| compound | case | theory | remark | ΔE$_{bulk}$ of the parent phase relative to the m-phase (P21/c) [meV per cation] |
|---|---|---|---|---|
| unsupported (001) nanosheet comprising 6 cationic layers of t-HfO$_2$ (P42/nmc) | indexed in a 3.6 × 3.6 × 5.2 Å basis, double-sided HF adsorption, 2 per side per 25 Å² cell | PBEsol on r2SCAN+rVV10 geometries | not checked against measurements | 134.8 |